Al2As2GaP [P3m1, No. 156], neutral Al antisite on the P site, 24-atom cell, from the pure elements; PET-MAD-S 1.6 (machine-learned potential); defect formation energy: 4.5 eV